Compound, Symmetry, System, Theory, Result
SrMnSbF, P4/nmm, -, r2SCAN meta-GGA, D_calc 5.32 g/cm3; E_compound − E_competing phases -44 meV per atom; atomization energy per atom 4.17 eV per atom
DyPaO4, P4/mmm, (100)-oriented surface, r2SCAN meta-GGA, surface energy γ 1.2 J/m^2
Li4Sc2O5, R3m, -, HSE06 hybrid DFT, calculated minimum direct band gap 5.08 eV
Hf5O2, C2/c, (510)-oriented surface, r2SCAN meta-GGA, work function 3.9 eV